Simulation summary

transition-state theory with Eckart tunneling on ωB97M-V//ωB97X-D3(BJ) predicts that the metathesis reaction GeH2Cl2 + SiH4 → GeH3Cl + SiH3Cl in the gas phase (remark: not checked against measurements) has a log10 of the fraction of collisions leading to reaction at 100 °C (high-pressure limit) of -26.3, a log10 of the fraction of collisions leading to reaction at 200 °C (high-pressure limit) of -21.5, a log10 of the fraction of collisions leading to reaction at 300 °C (high-pressure limit) of -18.3 and a log10 of the fraction of collisions leading to reaction at 400 °C (high-pressure limit) of -16.1. rev-vdW-DF2 predicts that dissociation of adsorbed N2H4 into 2 adsorbed NH2 on Ru(0001) at a F precoverage of 11.8 nm⁻² (in-plane cell area 1.02 nm²) (remark: not checked against measurements) has an energy of reaction with all species adsorbed separately of 0.34 eV. r²SCAN on HSE06 geometries gives lithium incorporated on the magnesium sublattice complexed with sodium incorporated on the magnesium sublattice (Li_Mg–Na_Mg) in periclase (magnesium oxide) (charge -1, spin 1/2, about Cs symmetry, nucleus: Na with 6 O at 2.20 to 2.26 Å, part of the defect, 2.26 Å from the atom with the most spin) (remark: HSE06, which gave the structure, may spread the hole too far; the isotropic part lacks core polarization) an a_iso(²³Na) of -7.39 MHz and a b(²³Na) [A∥ = a + 2b] of 1.79 MHz. PBEsol on HSE06 geometries gives F on O's site next to Si on Hf's site in HfO2 in Pca21 (charge 0, spin 1/2, on the O site with 3 Hf at a mean 2.10 Å, about C1 symmetry, nucleus: Hf with 7 O at 2.02 to 2.26 Å, 3.39 Å from the atom with the most spin) (remark: this charge is never the stable one; the electron may be partly the host's own) a local spin population from Voronoi analysis of 0.011 electrons. LC-ωPBE predicts that a Si dangling bond (backed by two Si and one Ge) near the interface of HfO2/SiO2 on Si0.75Ge0.25(001) strained to Si (0.4 Å into the Si0.75Ge0.25 from interface 1, the upper (001) face of Si0.75Ge0.25 against SiO2, total charge 0, reaction: Si• + HF → Si-F + H) (remark: one path at one site in one model; not checked against measurements) has a ΔE of reaction, isolated reactants to isolated products of 0.09 eV. r2SCAN meta-GGA predicts that silicon incorporated on the gallium sublattice complexed with the gallium vacancy (Si_Ga–V_Ga) in ZB gallium arsenide (charge -2, Cs symmetry, local vibrational mode: the 2nd highest of 3) has a ²⁸Si→³⁰Si isotope shift of the harmonic frequency for the defect's Si atom of -9.7 cm-1. DFT (PBEsol) predicts that vanadium in No. 229 (under uniaxial tension along [111], all other stress components relaxed) has a true tensile stress at 1% strain of 0.74 GPa, a true tensile stress at 2.5% strain of 2.05 GPa, a true tensile stress at 5% strain of 4.01 GPa, a true tensile stress at 6.2% strain of 4.54 GPa, a true tensile stress at 7.5% strain of 4.93 GPa and a true tensile stress at 10% strain of 7.23 GPa. r2SCAN meta-GGA predicts that Ti on La's site in hexagonal La2O3 in P-3m1 (net spin 1 μB at charge +2 and 0 μB at charge +1) (remark: one charge would lose its carrier to a band; from an extrapolated curve; such values missed their lab check) has an E_rel (q = +2, from the q = +1 geometry) of 0.70 eV and a Huang–Rhys factor S for relaxation in charge state +2 from the geometry of charge state +1 of 28. RPBE on rescaled rev-vdW-DF2 geometries gives H-doped stepped Rh(211) (one dopant atom on the Rh site 0.7 Å below the surface) (H at the vacancy edge, cost of creating the vacancy included) (remark: the same calculation in rev-vdW-DF2 missed its lab check on pure metals) a replacement energy of Rh by H, with ½ H2(g) as the H source and solid Rh as the Rh reservoir of 0.75 eV and an impurity segregation energy, E(this site) − E(same site type 4.5 Å deep) of -0.99 eV. r²SCAN+rVV10 gives vacancy-compensated Mg-doped Pca2₁ Hf0.25Zr0.75O2, Mg on 3.12% of cation sites and vacancies on 1.56% of O sites (fully relaxed (zero stress), one Zr24Hf7MgO63 SQS realization, single ferroelectric domain, Voigt axes 1 ∥ long lattice vector and 3 ∥ P counted from fluorite) (remark: not checked against measurements) a piezoelectric coefficient e33 of -1.42 C m⁻², a piezoelectric coefficient e31 of -1.47 C m⁻², a piezoelectric coefficient e32 of -1.73 C m⁻², a piezoelectric coefficient e15 of -0.23 C m⁻² and a piezoelectric coefficient e24 of 0.69 C m⁻². LAK on r²SCAN geometries predicts that a Zn atom (bonded to 4 O; 2.80 Å from the defect) at an O vacancy (charge +2; the missing O was bonded to 2 In and 2 Zn; nearest metals Zn at 2.1 Å, Zn at 2.3 Å, In at 2.4 Å, In at 2.4 Å and Zn at 2.8 Å) in amorphous ternary oxide containing indium and zinc in a mole ratio of 1 to 2 (remark: such values missed their lab check; a learned potential made the glass; includes a lasting rearrangement of the glass) has a ⁶⁷Zn quadrupolar coupling constant C_Q of 34.3 MHz. rev-vdW-DF2 gives a supported Ag2 cluster on low-cristobalite SiO2(101) covered with OSiMe3 at 2.4 groups/nm² and OH at 2.4 groups/nm² (most stable structure located, not reacted with the substrate) (remark: the same calculation in r2SCAN+rVV10 missed its lab check; an atom lies within the surface) an average adatom–adatom binding energy per atom of the cluster, isolated-adatom reference (positive = attractive) of 0.90 eV, a detachment energy of one atom to an isolated adatom of 1.81 eV, an energy per atom above the bulk-metal reference of 1.55 eV and a per-atom atomisation energy of the adsorbed cluster into gas-phase atoms, leaving the clean slab of 1.21 eV.